{"formula": "BiNbZr2", "sg": "No. 123", "case": "(110) surface, film thickness 10.4 Å", "xc": "r²SCAN", "average nearest-neighbour interatomic distance [angstrom]": 2.940, "geometric slab thickness excluding atomic radii [angstrom]": 8.750, "shortest nearest-neighbor distance [angstrom]": 2.846}
{"formula": "Y6GaAs2Se3", "sg": "C2/m", "case": "neutral As-on-Se antisite (site 1 of 2), 36-atom cell", "xc": "PBEsol", "remark": "doubtful: it relaxed to a cell whose proportions differ from the given one's by over 8%", "mean density of states in a window of roughly ±0.4 eV centred on E_F [states/eV per atom]": 0.311}
{"formula": "Al3La3Si", "sg": "No. 44", "case": "(010) surface, film thickness 4.4 Å", "xc": "HSE12+SOC", "work function [eV]": 3.10}
{"formula": "CrB-type manganese monoboride", "case": "(100) surface, film thickness 4.4 Å", "xc": "HSE06", "calculated energy band gap [eV]": 0.00, "measured": "bulk MnB (Pnma): band gap 0 eV (a metal, no gap)"}
{"formula": "ordered In0.6Ga0.4As", "sg": "No. 5", "xc": "mBEEF", "remark": "doubtful: the gap is so narrow that the bands may be inverted", "hole effective mass (harmonic mean over directions) [m_0]": 0.053}
{"formula": "InPd2Sr", "sg": "No. 194", "case": "(11-20) surface, film thickness 9.2 Å", "xc": "r2SCAN+SOC", "remark": "doubtful", "mean density of states in a window of roughly ±0.2 eV centred on E_F [states/eV per atom]": 0.396}
{"formula": "Ti3NbO8", "sg": "No. 8", "case": "N_{O} (site 3 of 8), 1 out of 24", "xc": "PBEsol", "ΔE_sub [eV]": 2.53}
{"formula": "NiZr12Si11", "sg": "No. 44", "xc": "AM05", "mean density of states in a window of roughly ±0.4 eV centred on E_F [states/eV per atom]": 0.455}